Computed values

MACE-MPA-0 (machine-learned potential) gives ordered KScTe₀.₅Se₀.₅S in Cm, No. 8 a ΔHf of -1.57 eV atom⁻¹.